Computed values

Q: What does DFT (r2SCAN) give for the 193Ir Mössbauer spectrum of orthorhombic Au$_2$IrZn$_8$ (Immm, No. 71)?
A: The Ir quadrupole splitting is -1.07 mm/s, the iridium electric field gradient (V$_{zz}$) is -6.64 ×10²¹ V/m² and the η of the EFG at Ir is 0.52.